DFT results

Task: estimate the r²SCAN result for a (211)-oriented MgZrGa2 surface [P4/mmm].
Answer: vacuum work function 3.73 eV

Task: estimate the r2SCAN+rVV10 result for ScGaO3 [Pna2_1].
Answer: ρ 4.81 g/cm^3, energy relative to the most stable decomposition products 25 meV/atom and cohesion energy 6.17 eV atom⁻¹

Q: What does phonons alone in r2SCAN, at 300 K give for SrCa2Ag4 [Immm]?
A: The conduction-electron mean free path at 300 K calculated with r2SCAN plus any correction for spin-orbit interaction is 14.5 nm and the phonon-limited electrical resistivity at 300 K (r2SCAN, including any spin-orbit correction) is 13.84 μΩ cm.

Task: estimate the r2SCAN+rVV10 result for BiInS3 [P2_1/m].
Answer: total magnetic moment per atom 0.00 μB/atom

Task: estimate the r²SCAN result for Rb2InGe4As7 [Cm].
Answer: incompressibility 23 GPa

Task: estimate the r2SCAN+U result for TiV2O6 [Cm].
Answer: shear modulus 79 GPa and elastic modulus 202 GPa

Q: What does r²SCAN give for CsRe3O6F10 [P-1]?
A: The mean atomic volume is 16.8 Å³ per atom.

Q: What does r²SCAN give for the (01-12) surface of Ag3SnTe3 [R-3]?
A: The surface energy per unit area is 0.27 J/m2.

Q: What does HSE06, of the electrons alone, at long wavelengths give for La3WO7 [Pnma]?
A: The refractive index is 2.198 and the double refraction is 0.338.

Task: estimate the HSE06 result for Hg2CdS3 [Imm2].
Answer: enthalpy of formation -0.42 eV atom⁻¹

Q: What does r2SCANh give for Sc2Ti2O7 [C2/m]?
A: The high-frequency relative permittivity is 4.06, the minimum optical phonon frequency at q = 0 is 107 cm^-1 and the highest Γ-point phonon frequency including LO–TO splitting is 1014 cm^-1.

Q: What does r2SCAN+U give for the (210) surface of BeRh2O4 [Pnma]?
A: The surface energy per unit area is 2.18 J/m2.

In experiments on In0.5Ga0.5As (alloy, F-43m), the thermal conductivity is 0.05 W/(cm K) (polycrystal, lattice part, minimum of the alloy series).
Q: What does r2SCAN+rVV10 give for CuAu-I ordered InGaAs2 [P-4m2]?
A: The a-axis lattice thermal conductivity at 300 K (r2SCAN, phonon BTE) is 21.80 W/m-K, the component of the lattice thermal conductivity tensor along b at 300 K (DFT-r2SCAN, BTE) is 21.80 W/m-K, the c-axis κ_lat at 300 K from first-principles Boltzmann transport (r²SCAN) is 19.13 W/m-K, the cutoff MFP giving half of the total lattice thermal conductivity at 300 K by the BTE with the r2SCAN meta-GGA is 228.9 nm, the average lattice thermal conductivity κL at 300 K without isotope scattering (Boltzmann transport equation, r2SCAN) is 21.02 W/m-K and the fractional four-phonon contribution to the inverse lifetime of heat-carrying phonons at 300 K from Boltzmann transport theory at the r2SCAN level is 12.0 %.

Q: What does r²SCAN give for MgAgAs-type ErPdSb?
A: The r2SCAN λep at a hole doping of 0.05 h⁺/atom is 0.107, the ω_log (r2SCAN, 0.05 holes/atom) is 14.3 meV, the superconducting critical temperature Tc at a hole doping of 0.05 per atom (anisotropic theory, r2SCAN) is 0.0 K and the r2SCAN superconducting transition temperature at a doping of 0.05 holes per atom is 0.0 K.

Task: estimate the r²SCAN result for NaCu3S3 [R-3m] (nonmagnetic calculation).
Answer: enthalpy of formation -0.35 eV atom⁻¹

Task: estimate the an index that was given by hand result for Zr3Mn4Si4 [Immm] (gap: HSE06, wavelength: 365, period: 100, width: 30, height: 150) (remark: with an index that was given by hand).
Answer: WGP extinction ratio at 365 nm 29.9 dB, wire-grid polarizer transmittance at 365 nm 67 %, Re(ñ) of the film at 365 nm 2.26 and film extinction coefficient at 365 nm 3.02